crystal	space group	functional	result
GaNbRh	P63/mmc	r2SCAN	formation energy -0.63 eV/atom
CaHf15O31	P1	r2SCAN	field gradient Vzz (Ca) 6.12 ×10²¹ V/m²; field gradient's asymmetry (Ca) 0.54; quadrupole coupling size (Ca) 6.04 MHz; highest NQR line (Ca) 1.26 MHz
CaCu2F9	P321	r2SCAN	hole mass (in the ab plane) 14 m_e
CN3Zr4	Pm-3m	r2SCAN	absorption of a small sphere in water (400 to 700 nm) 44 μm²/μm³; absorption of a small sphere in water (700 to 1350 nm) 2.0 μm²/μm³
Cu4K2Se9Y4	C2/m	r2SCAN with spin–orbit coupling	valence spin splitting 0.00 meV; valence spin splitting coefficient α 0.00 eV Å; conduction spin splitting 0.00 meV; conduction spin splitting coefficient α 0.00 eV Å
Y5Bi4Te	Immm	r2SCAN+rVV10	reflectance (450 nm) 40 %; reflectance (550 nm) 41 %; reflectance (633 nm) 39 %; reflectance (650 nm) 39 %
CoLaP2Ru	I-4m2	r2SCAN	volume 16.9 Å³/atom
Ba2CuO6Te	I4/mmm	r2SCAN	distance to the next valence band of its spin 0.04 eV
KAgCmTe3	Cmcm	r2SCAN+rVV10	mean Bader charge (K) 0.81 e; mean Bader charge (Ag) 0.01 e; mean Bader charge (Cm) 1.60 e; mean Bader charge (Te) -0.80 e
Ba3LaO4	I4/mmm	r2SCAN	field gradient Vzz (La) -20.3 ×10²¹ V/m²; field gradient's asymmetry (La) 0.00; quadrupole coupling size (La) 101 MHz; highest NQR line (La) 21.7 MHz
BeCsCuS2	Cmme	r2SCAN shifted to the HSE06 gap	onset of direct absorption at 1 per μm 3.08 eV; calculated onset above band gap 0.22 eV; onset of direct absorption at 10 per μm 4.05 eV; direct absorption at 589 nm 0.00 per μm; efficiency of an ideal solar cell 0.5 μm thick by direct absorption 4.1 %
Cs2F6KRb3	C2/m	r2SCAN	r2SCAN gap without the coupling 6.23 eV
ordered Mg0.5Zn0.5Ga2	P-1	r2SCAN	mean Bader basin volume (Mg) 6.8 Å³; mean Bader basin volume (Zn) 17.4 Å³; mean Bader basin volume (Ga) 21.3 Å³
Ag2CaGe	Cmc21	r2SCAN	interband ε2 (0.5 eV) 15; interband ε2 (0.75 eV) 12; interband ε2 (1 eV) 13; interband ε2 (1.25 eV) 24; interband ε2 (1.5 eV) 35; interband ε2 (2 eV) 22
Co2HoIn	Pmma	r2SCAN	density 9.25 g/cm³
SbSrZn	C2/m	r2SCAN+rVV10 shifted to the HSE06 gap	calculated onset above band gap 0.29 eV; onset of direct absorption at 10 per μm 1.71 eV; direct absorption at 589 nm 27 per μm; efficiency of an ideal solar cell 0.5 μm thick by direct absorption 19.1 %
Au2O4Zn	I41/a	r2SCAN	energy above hull 49 meV/atom; cohesive energy 3.37 eV/atom; density 10.38 g/cm³; formation energy with spin-orbit coupling -0.586 eV/atom
double perovskite Ba2IrLuO6	-	r2SCAN	unscreened plasma energy of free electrons 1.89 eV; lowest plasmon 0.95 eV; width of clear window above plasmon 1.13 eV; sunlight absorbed by an opaque piece 78 %; daylight through a 10 nm film 75 %; mean interband ε2 from 800 to 2500 nm 0.25
Cu2Se4Ta	P-42m	r2SCAN+rVV10	formation energy -0.49 eV/atom
Ba2Bi2Sn	Immm	r2SCAN+rVV10	shear modulus 18.9 GPa; Young's modulus 48.3 GPa; Poisson ratio 0.28; density 7.16 g/cm³; hydrostatic bulk modulus 36.3 GPa; universal anisotropy index 0.96
Ni4B3	Pnma	r2SCAN	permittivity at 633 nm (ε1) -2.4; permittivity at 633 nm (ε2) 26
Hf5MnSn2	I4/mcm	r2SCAN	resistivity times mean free path along worst axis 44.8 ×10⁻¹⁶ Ω m²; spin polarisation of current -53 %
Ca3In2Si4	C2/m	r2SCAN	field gradient Vzz (In) 9.71 ×10²¹ V/m²; field gradient's asymmetry (In) 0.50; quadrupole coupling size (In) 181 MHz; highest NQR line (In) 29.6 MHz
Hf4RhPd	Cmmm	r2SCAN	formation energy -0.58 eV/atom